Simulation summary

- MgNiP [P4/nmm], (100) surface, 11.3 Å film: LDA (remark: doubtful: it includes the strain energy of another functional's geometry) E_surf 1.31 J m-2
- W2SnS4Se2 [Cm], sheet, 1 layer: r²SCAN+D3(BJ) (remark: doubtful) ionization energy 5.75 eV
- FeY₇I₁₂ [R3̄]: BEEF-vdW maximum spin magnetic moment on a single atom 0.242 μB
- Ga₄NiCo₂Ir [R3̄m]: HSEsol DOS within ~0.2 eV of EF 0.213 states/eV per atom, degree of spin polarisation around EF 5.22 %, maximum spin magnetic moment on a single atom 1.513 μB
- Al₄GaAg₂ [R3̄m], Zn_{Ag} center, substitution level 1/8: PBEsol DOS within ~0.4 eV of EF 0.322 states/eV per atom
- Ni₂NbTiSi₄ [P4mm], Ga_{Si} center (site 2 of 3), substitution level 1/16: HSE06 DOS within ~0.4 eV of EF 0.471 states/eV per atom
- CuFrAs (110) [C2/m], 11.9 Å thick film: r²SCAN+SOC (remark: doubtful: it includes the strain energy of another functional's geometry) E_surf 0.59 J m-2
- In5Sn2Bi4 [P2/m], (001) surface, 11.0 Å film: HSE06 theoretical energy band gap 0.00 eV
- Mo₆W₅V [Immm], neutral vanadium on the Mo site (next to 1 V and 7 W), simulation box of 24 atoms: HSE06 DOS within ~0.4 eV of EF 0.366 states/eV per atom
- cupric molybdate (110) [Cmcm], 9.6 Å thick film: r²SCAN+rVV10 (remark: doubtful: differences from other cells or methods may come from unequal k-meshes, smearings or other settings) maximum spin magnetic moment on a single atom 0.364 μB
- Sc4InGaN2 [P-6m2], neutral N interstitial, 32-atom cell: PBEsol DOS within ~0.4 eV of EF 0.485 states/eV per atom
- Rh3Cu [C2/m], neutral Rh vacancy (site 2 of 3), 32-atom cell: HSE12s DOS within ~0.4 eV of EF 0.776 states/eV per atom
- AlGa₂InAs₄ [Amm2], neutral Ga_{As} center (next to 2 Ga and 2 In), 64 atoms per supercell, pure elements as reference: HSE06 (remark: doubtful: it includes the strain energy of another functional's geometry) defect formation energy 2.36 eV
- Al₂InNP₂ (100) [I4̄m2], 9.4 Å thick film: TASK ionization energy 4.87 eV
- Al₄Ru₅Mn [P4/mmm], neutral Mn_{Al} center (site 2 of 2), simulation box of 40 atoms: PBEsol DOS within ~0.4 eV of EF 0.696 states/eV per atom, degree of spin polarisation around EF 22.42 %, maximum spin magnetic moment on a single atom 2.543 μB
- PtCoMnV [P1̄]: vdW-DF2 (remark: doubtful) theoretical energy band gap 0.00 eV